compound; case; theory; remark; result
m-HfO₂ (011) slab in vacuum (P21/c, 8 cation layers); pristine surface; r2SCAN+rVV10; not checked against measurements; "spacing between cation layers 1 and 2 (counted from the surface, mean of both faces) 1.253 Å; spacing between cation layers 2 and 3 (counted from the surface, mean of both faces) 2.273 Å; spacing between cation layers 3 and 4 (counted from the surface, mean of both faces) 1.472 Å; spacing between cation layers 4 and 5 (counted from the surface, mean of both faces) 2.177 Å"
a free-standing (010) film of 6 cation layers cut from polar orthorhombic (Pca21) ZrO2; polar axis c, with 1 HF taken up on each face per 27 Å² cell; r2SCAN+rVV10; not checked against measurements; "spacing between cation layers 1 and 2 (counted from the surface, mean of both faces) 2.325 Å; spacing between cation layers 2 and 3 (counted from the surface, mean of both faces) 2.711 Å; spacing between cation layers 3 and 4 (counted from the surface, mean of both faces) 2.344 Å"
a free-standing (112) film of 8 cation layers cut from tetragonal (P42/nmc) Hf0.5Zr0.5O2; indexed on a 3.6 × 3.6 × 5.2 Å cell, Hf and Zr in alternate planes, at +1.5% biaxial strain, bare; r2SCAN+rVV10; "not checked against measurements; it may have no barrier to the lower form; only metastable"; "spacing between cation layers 1 and 2 (counted from the surface, mean of both faces) 1.628 Å; spacing between cation layers 2 and 3 (counted from the surface, mean of both faces) 1.831 Å; spacing between cation layers 3 and 4 (counted from the surface, mean of both faces) 1.718 Å; spacing between cation layers 4 and 5 (counted from the surface, mean of both faces) 1.878 Å"